Computed values

Compound, Symmetry, System, Functional, Remark, Result
m-HfO₂, -, "H-Sr pair (Hᵢ–Sr_Hf), spin magnetic moments of 1 and 0 μB in charge states -2 and -3, respectively", DFT-HSE06, one charge is never the lowest (negative U); the pair isn't bound at some charges; one vibration describes it poorly; the host also self-traps holes; such values missed their lab check, FWHM at 0 K of the luminescence from hole capture by a centre of charge -3 0.49 eV
diamond cubic Si, Fd-3m, "S on Si's site, net spin 1 μB at charge +1 and 0 μB at charge 0", DFT-HSE06, such values missed their lab check, FWHM at 0 K of the luminescence from electron capture by a centre of charge +1 0.06 eV; FWHM at 0 K of the luminescence from hole capture by a centre of charge 0 0.06 eV